Calculated properties

Compound, System, Functional, Remark, Integrated spin density in charge state +3 [μB], Minimum N–N distance across the vacancy (q = +3) [Å]
Ga vacancy point defect near the junction of GaN(0001) and Al0.5Ga0.5N lattice-coherent with it in the plane, "1.0 Å into the Al0.5Ga0.5N from interface 2, the N-face (000-1) of GaN against Al0.5Ga0.5N, site bonded to 4 N", hybrid DFT (HSE06), one site in one model; the defect moves or rebonds away from this site, 0.00, 1.25